Task: estimate the r²SCAN result for Ga6InAs7 [No. 119].
Answer: E_form -0.4 eV atom⁻¹